formula; case; functional; remark; most-stable-site segregation energy, bulk Al3Sc same-site reference, negative when bound [eV]
Cu substituting for Al at the Σ3 (112)[1-10] symmetric tilt grain boundary in L12 Al3Sc; segregant areal density 0.61 nm^-2; DFT (PBEsol); "not checked against measurements; the solute's site lies off the boundary plane"; -0.05